Q: What does PBE0 give for neutral selenium on the sulfur site (next to 3 In) in InGaSSe (space group P3m1) (32-atom cell)?
A: The calculated largest gap near EF is 1.986 eV and the calculated HOMO-LUMO gap is 1.986 eV.